First-principles data

We ran DFT (r2SCAN) on Sr2MgTe3 [P-3m1] and found that its bulk modulus is 39 GPa.

When Co3Ni [I4/mmm] (-1% uniaxial strain along [110]) is calculated with DFT (r2SCAN), the volume is 10.6 Å³ per atom.